crystal, symmetry, case, method, quadrupole splitting ΔE_Q of Ir [mm/s], principal EFG component V_zz at the Ir site [×10²¹ V/m²], EFG asymmetry (Ir)
Sc6IrAs2, No. 189, Ir-193 Mossbauer data, r2SCAN meta-GGA, 3.23, 20.9, 0.00